Ba2Sc2O5 (Ima2), neutral O vacancy by r2SCAN => change in net magnetic moment per vacancy 0.00 μB